First-principles data

We ran GGA-PBEsol on Co₃NiPt₄ (I4/mmm) and found that its plasma energy (carriers by spin, majority) is 5.0 eV, its states at Fermi level (carriers by spin, majority) is 0.21 per eV per atom, its electron phonon coupling lambda (carriers by spin, majority) is 0.12, its transport electron phonon coupling (carriers by spin, majority) is 0.12, its plasma energy (carriers by spin, minority) is 3.5 eV and its states at Fermi level (carriers by spin, minority) is 0.86 per eV per atom.
We ran r²SCAN on Ho2SiO4S (Pbcm) and found that its percent change of axes for 1 percent of volume (a) is 0.48, its percent change of axes for 1 percent of volume (b) is 0.22 and its percent change of axes for 1 percent of volume (c) is 0.30.
We ran r²SCAN on BaSn₂F₆ (C2/c) and found that its electron Frohlich coupling is 6.56, its hole Frohlich coupling is 12.5 and its mean longitudinal polar phonon is 30 meV.
When Li2ZnGeO4 (Pc) is calculated with r²SCAN, the computed least direct gap is 3.85 eV.